Calculated properties

- amorphous mixed oxide of indium, gallium and zinc in the atomic proportions 5:1:3, In atom (bonded to 6 O; 3.90 Å from the defect) at interstitial H (charge -1; as H on metal; nearest metals Zn at 1.7 Å, Zn at 1.8 Å, Zn at 1.9 Å, In at 3.3 Å and In at 3.3 Å): r2SCAN (remark: not checked against measurements; a learned potential made the glass; usually not the lowest form at this charge; without the cell's charged background, about 0.2 eV higher per unit of positive charge; with the core hole its sign may differ) initial-state In 1s binding-energy shift (relative to its element's mean in the defect-free film) -0.03 eV, initial-state In 1s binding-energy shift (relative to the same atom without the defect) -0.18 eV
- amorphous In-Zn oxide (In:Zn = 1:2), metal atom (of those within 4 Å) whose 1s level changes most at interstitial H (charge +1): r²SCAN ΔSCF (remark: not checked against measurements; a learned potential made the glass) scatter (1σ) of the core-level In 3d binding-energy shift (over 4 sites where that is In) 0.23 eV
- orthorhombic AuTlSb (space group #33), relaxed using the r2SCAN functional, c the shortest axis and b the longest: LAK + Boltzmann transport with a constant relaxation time (remark: the same calculation in r2SCAN missed its lab check on Hall coefficients for a constant mean free path; without dispersion, so weakly bound layers or chains may lie too far apart; so anisotropic that a polycrystal's value can lie far from the mean) ordinary weak-field Hall coefficient at 295 K (negative if electron-like) (field along a) 30.3 ×10⁻¹⁰ m³/C, ordinary weak-field Hall coefficient at 295 K (negative if electron-like) (field along b) 19.4 ×10⁻¹⁰ m³/C, ordinary weak-field Hall coefficient at 295 K (negative if electron-like) (field along c) 25.6 ×10⁻¹⁰ m³/C, ordinary weak-field Hall coefficient at 295 K (negative if electron-like) (averaged over directions) 25.1 ×10⁻¹⁰ m³/C
- a-Ga-Zn-O (cation ratio Ga:Zn = 1:5), Zn atom (bonded to 4 O; 3.94 Å from the defect) at an O vacancy holding one H (charge -1; as H on metal; the missing O was bonded to 4 Zn; nearest metals Zn at 1.7 Å, Zn at 2.1 Å, Zn at 2.2 Å, Zn at 2.7 Å and Ga at 3.1 Å): LAK on r²SCAN geometries (remark: such values missed their lab check; a learned potential made the glass; it may ionize in a larger cell; metals trap two of the electrons, and in HSE06 such forms are almost never as stable as charge +1) quadrupole coupling C_Q of ⁶⁷Zn -29.6 MHz
- bare C54-TiSi2(001): r²SCAN ΔSCF on r²SCAN+rVV10 geometries (remark: its lab check passed, but had no case like this; the thin slab distorts; the surface is metastable, as it has a lower form) core-level Si 2p3/2 binding energy (interior line, in the bulk, from the Fermi level, calibrated to one measured line) 98.97 eV
- P42/nmc tetragonal ZrO2, In on 6.25% of cation sites, compensating O vacancies on 1.56% of O sites, unstressed, disorder represented by a single Zr30In2O63 quasirandom cell: LDA (remark: the same calculation in r2SCAN+rVV10 missed its lab check) energy relative to the polar Pca21 phase -3.7 meV per formula unit
- monoclinic HfO2, space group P21/c, doped with aluminum (12.5% of cation sites) and containing 3.12% compensating oxygen vacancies, in-plane lattice fixed to the polar phase's (001) plane at -2% biaxial strain, most stable orientation of this phase, one Hf28Al4O62 special quasirandom structure: PBEsol (remark: not checked against measurements) mean static permittivity (at fixed strain) 17.6, static permittivity normal to the film (at fixed strain, with its long axis along the film's normal and its twofold axis in the film's plane) 14.9, mean optical permittivity 4.82, lowest principal static permittivity (at fixed strain) 14.7, middle principal static permittivity (at fixed strain) 18.0, highest principal static permittivity (at fixed strain) 20.0
- low quartz (SiO2), native Si interstitial, charge +2, atom: Si with 4 O at 1.58 to 1.78 Å, part of the defect: HSE06 ΔSCF on r²SCAN geometries (remark: such values missed their lab check; the frozen core may make Si's shifts 10 to 20% too large) core-level Si 2p binding-energy shift (relative to the perfect crystal) 2.35 eV
- the reaction CH2C* → CHC* + H* on Al/Co-terminated CoAl(110): harmonic transition-state theory on rev-vdW-DF2 (remark: this method missed its lab check on barriers) log10 of the forward rate constant in s⁻¹ (200 °C) 5.2, log10 of the forward rate constant in s⁻¹ (300 °C) 6.7, log10 of the forward rate constant in s⁻¹ (400 °C) 7.7, log10 of the backward rate constant in s⁻¹ (300 °C, per site at unit coverages) 5.5
- substitutional rhodium on an tantalum site in a-Cu50Ta50, averaged over sites: PBEsol on r²SCAN geometries (remark: the same calculation in r2SCAN missed its lab check; a learned potential made the glass; only 2 sites gave a value; sites were chosen for an easy hop of the host's atom) activation energy of the vacancy hop relative to Ta's own (barrier difference less binding) 0.85 eV
- electron-induced loss of a singly charged chlorine cation from gas-phase SnHCl leaving neutral SnH and 2 free electrons: PBE0-D3(BJ)//ωB97X-D3(BJ) (remark: not checked against measurements) thermochemical threshold energy at 0 K 16.81 eV
- cubic Mo3Al (space group #223), jump of one host Mo atom into a neighboring Mo vacancy, jump vector (0.5, 0, 0) in fractional coordinates, jump length 2.47 Å: RPBE + a wind-force scattering model (remark: the same calculation in r2SCAN missed its lab check; the calculated sign isn't robust; its sign is often wrong in transition metals) electron-wind coefficient K, the wind's effective charge times the resistivity (negative if pushed along the electron flow) (current along the jump) -89 μΩ cm